DFT results

We ran r2SCAN on CuCo₂Ti (P4/mmm) (remark: doubtful) and found that its lattice parameter along the a axis is 3.708 Å and its lattice parameter c is 3.387 Å.
When Pt₃Co₄ (I4/mmm) is calculated with r2SCAN, the lattice parameter along the a axis is 2.673 Å, the lattice parameter c is 25.23 Å, the D_calc is 15.12 g/cm³, the average nearest-neighbor distance is 2.527 Å and the closest atom–atom distance is 2.447 Å.
We ran PBEsol on Fe(Ir) (next to 10 Ir and 2 Mn) in Ir₈Mn (I4/mmm) (on 1 of 24 sublattice sites) and found that its lattice parameter along the a axis is 8.039 Å, its lattice parameter c is 3.796 Å, its average distance from the dopant site to its 12 nearest neighbors is 2.660 Å and its change in average atomic volume is -0.843 %.
When Sc3RuAl2 (P4/mmm) is calculated with r2SCAN, the lattice parameter along the a axis is 3.309 Å and the lattice parameter c is 10.02 Å.
We ran r2SCAN on W(Al) in H-phase AlTi₂C (on 1 of 8 sublattice sites) and found that its lattice parameter along the a axis is 3.038 Å, its lattice parameter c is 13.74 Å, its average distance from the dopant site to its 12 nearest neighbors is 2.944 Å and its change in average atomic volume is -0.938 %.
When YSr₄Te₅ (I4/m) is calculated with r2SCAN, the lattice parameter along the a axis is 10.39 Å and the lattice parameter c is 6.578 Å.
When Nb2W5 (R-3m) is calculated with r2SCAN, the lattice parameter along the a axis is 4.522 Å, the lattice parameter c is 19.46 Å, the D_calc is 15.97 g/cm³, the average nearest-neighbor distance is 2.741 Å and the closest atom–atom distance is 2.692 Å.
We ran r2SCAN on Na(Ca) in Sn₃AlCa₄ (C2/c) (on 1 of 16 sublattice sites) and found that its lattice parameter along the a axis is 13.56 Å, its b-axis lattice constant is 12.16 Å, its lattice parameter c is 5.971 Å, its average distance from the dopant site to its 15 nearest neighbors is 3.588 Å and its change in average atomic volume is -0.259 %.
We ran r2SCAN on O(S) in NbCs₂SBr₅ (I4mm) (on 1 of 4 sublattice sites) and found that its lattice parameter along the a axis is 7.544 Å, its lattice parameter c is 11.11 Å, its avg. dopant–NN distance is 1.712 Å and its change in average atomic volume is -0.224 %.
We ran r2SCAN on Cu(Pt) in Ni₄PtHf (F4̄3m) (on 1 of 4 sublattice sites) and found that its lattice parameter along the a axis is 6.685 Å, its average distance from the dopant site to its 16 nearest neighbors is 2.788 Å and its change in average atomic volume is -0.588 %.
We ran r2SCAN on Al₄Ga₃PAs₆ (Cm) and found that its lattice parameter along the a axis is 13.23 Å, its b-axis lattice constant is 3.991 Å and its lattice parameter c is 11.97 Å.
When CuCo₄Zr (F4̄3m) is calculated with r2SCAN, the lattice parameter along the a axis is 6.735 Å.